scheelite-type hafnium germanate, +2.4% biaxial strain in the (110) plane, other dimensions held by DFT (r2SCAN) -> 50th-percentile optical transition energy 9.638 eV, strain energy 17.41 meV/atom, average in-plane stress (tensile positive) 11.32 GPa